Computed values

Crystal	Space group	Case	Theory	Remark	Result	lab value
BeMg3Te4	P-43m, #215	-	PBEsol+U+D3(BJ)-ATM	-	direction-averaged optical dielectric constant 6.172; directionally averaged long-wavelength refractive index 2.484; signed birefringence (nε − nω) 0.000	-
Al2BiSe	R-3m, #166	-	r2SCAN meta-GGA	doubtful	mean magnitude of the group velocity on the Fermi surface 9.722 10⁵ m/s	-
Ca2PtNi3	R-3m, #166	-	HSE06 hybrid DFT	-	E_f -0.4 eV/atom	-
NbPd4	I4/m	-0.5% biaxial strain in the (001) plane	GGA-PBEsol	-	lowest zone-center optical phonon frequency (negative if imaginary) 139.0 cm⁻¹	-
MgRhSb	F-43m, #216	-	GGA-PBEsol	-	E_f -0.5 eV/atom	-
alpha-wolfram	-	ε_[110] = +0.75%, uniaxial	r2SCAN meta-GGA	-	electron-phonon interaction constant lambda 0.256; electron mean free path at 300 K 19.27 nm	unstrained W (Im-3m): electron–phonon coupling constant = 0.28 (by McMillan's formula)
ZrSSe	P2_1/m, #11	(100)-plane biaxial strain: +1.5%	PET-OMAD-S+D3(BJ) (machine-learned potential)	-	lowest zone-center optical phonon frequency (negative if imaginary) 81.77 cm⁻¹	-
In3BP4	P-4m2, #115	-	HSE06 hybrid DFT	-	calculated Eg 1.0 eV	-
Sb2S2Se	R-3m, #166	-	PET-MAD-S 1.6+D3(BJ) (machine-learned potential)	without LO-TO splitting	highest-frequency Γ mode without LO–TO splitting 281 cm⁻¹	-
Ba3VSe5	I4/mcm, #140	-	MACE-MPA-0+D3(BJ) (machine-learned potential)	-	lowest zone-center optical phonon frequency (negative if imaginary) 44.87 cm⁻¹	-
Cs2AsBr5	I4mm	-	r2SCAN meta-GGA	-	orientationally averaged effective hole mass (harmonic average) 2.054 m₀	-
Al6P3AsSb2	P3m1, #156	ε_[0001] = -0.5%, uniaxial	HSE06 hybrid DFT	-	calculated Eg 0.8 eV	-
In4SeS3	Cm, #8	(100)-plane biaxial strain: -0.5%	rVV10	-	strain energy Es 0.349 meV per atom; avg. in-plane stress (+ = tension) -0.396 GPa	-
Sc3AlO	Pm-3m, #221	keeping the Sc3GaO lattice	r2SCAN+rVV10	-	electronic density of states near the Fermi level (within about 0.2 eV) 0.614 states/eV per atom; direction-averaged ωp 3.810 eV; mean ρ0 × λ over crystal directions 13.18 10⁻¹⁶ Ω m²	-
NaPbSb	F-43m	-	WC	-	mean atomic volume 34 Å³/atom	-
Ba2CdF6	P-3m1	-	WC	-	E_f -3.2 eV/atom	-
CuCdAlTe3	Cm, #8	-	MACE-MPA-0 (machine-learned potential)	without LO-TO splitting	highest-frequency Γ mode without LO–TO splitting 295 cm⁻¹	-
NbAl2Mn3	P4/mmm, #123	-	HSE06 hybrid DFT	-	second-order elastic constant C13 49.48 GPa; second-order elastic constant C33 178.0 GPa; second-order elastic constant C44 77.81 GPa; largest local spin magnetic moment μ_spin 4.045 Bohr magnetons; Poisson's ratio νH in the Hill approximation 0.199; longitudinal sound speed in the polycrystalline material 5.754 km s⁻¹	-
AgCu5	P4/mmm, #123	under 10 GPa	PET-MAD-S 1.6 (machine-learned potential)	-	lowest zone-center optical phonon frequency (negative if imaginary) 96.13 cm⁻¹	-
Ga4Te3Se3	P1, #1	under 6 GPa	r2SCAN meta-GGA	-	longest Ga–neighbour distance in the first coordination sphere 2.614 Å; dilatation ΔV/V -13.28 %	-
Ag2AuTlTiSe4	P-42m, #111	keeping the Ag2AuTlTiS4 lattice	HSE06 hybrid DFT	-	average nearest-neighbor distance ⟨dNN⟩ 2.525 Å; avg. NN distance at the Se site (4 neighbors) 2.546 Å	-
In3Al2P4As	Imm2	-	PET-OMAD-S (machine-learned potential)	-	G_VRH 32.59 GPa; VRH Young's modulus 84.52 GPa; Poisson's ratio νH in the Hill approximation 0.297; Vickers hardness (empirical model) 4.921 GPa; longitudinal sound speed in the polycrystalline material 5.200 km s⁻¹; transverse acoustic velocity vT in polycrystalline form 2.795 km s⁻¹	-
Pb2TeCl2	C2/m, #12	-	r2SCAN+rVV10	-	mean atomic volume 32 Å³/atom	-
MgBeZn2S4	R3m, #160	-	r2SCAN0	-	calculated minimum direct band gap 4.932 eV	-